Calculated properties

r2SCAN with half a core hole predicts that an O atom (neighbours Zn at 2.08 Å (which has 5 O), In at 2.11 Å (6 O), In at 2.11 Å (5 O), In at 2.50 Å (6 O)) in amorphous In-Zn-O with In:Zn = 2:1 (sample 5, generated by quenching, no defect introduced, smeared by 1 eV, energy axis anchored to the peak position measured for ZnO) (remark: such values missed their lab check; a learned potential made the glass) has an E_onset (O K-edge, σ = 0.25 Mb) of 531.48 eV, a center of mass of the O K-edge XAS spectrum between 528 and 548 eV of 538.06 eV, an O K-edge XANES peak energy (peak 1 of 3) of 533.9 eV, an E_peak (O K-edge XAS, 2nd of 3 peaks) of 536.8 eV and a position of the 3rd of 3 oxygen K-edge X-ray absorption peaks of 539.2 eV.

LAK with a full core hole on r2SCAN geometries gives an O atom (neighbours Ga at 1.78 Å (which has 4 O), Ga at 1.79 Å (4 O); 3.12 Å from the defect) at an O vacancy (charge +2; the missing O was bonded to 2 In and 1 Ga; nearest metals In at 2.2 Å, In at 2.3 Å, Ga at 2.8 Å, Ga at 3.3 Å and Ga at 3.5 Å) in amorphous In-Ga-O with In:Ga = 1:2 (broadened by 1 eV, energy scale aligned to the experimental peak of ZnO) (remark: such values missed their lab check; a learned potential made the glass; includes a lasting rearrangement of the glass) an E_onset (O K-edge, σ = 0.25 Mb) of 531.83 eV, a center of mass of the O K-edge XAS spectrum between 528 and 548 eV of 538.48 eV, an O K-edge XANES peak energy (peak 1 of 3) of 534.3 eV, an E_peak (O K-edge XAS, 2nd of 3 peaks) of 537.4 eV and a position of the 3rd of 3 oxygen K-edge X-ray absorption peaks of 546.5 eV.